Simulation summary

- H-passivated Si(100)-2×1 surface made up of H–Si–Si–H dimers, band of the symmetric C-H stretch of CH3 bonded to N (4 modes per cell) at the reacting site after the step Si-H* + HfCp(NMe2)3 → Si-Hf(C5H5)(NMe2)2* + HNMe2, 1.2 nm² cell: PBEsol (remark: not checked against measurements; the product may have lower forms; rough, from few k-points) infrared intensity (per cell, summed over both in-plane directions) 330 km/mol
- amorphous SiO₂ with a surface OH density of 4.1 nm⁻², band of the Hf-Cl stretch of Cl bonded to Hf (one mode per cell) at the reacting site before the step O-H* + (O)2HfCl2* → (O)3HfCl* + HCl (earlier: HfCl4 binds at O-H and loses Cl as HCl, then the grafted group loses Cl as HCl to another O-H), 1.5 nm² cell: PBEsol (remark: not checked against measurements; one small patch, and a learned potential made the glass; less sure, as it couples to atoms that were held; rough, from few k-points) infrared intensity (per cell, summed over both in-plane directions) 7.6 km/mol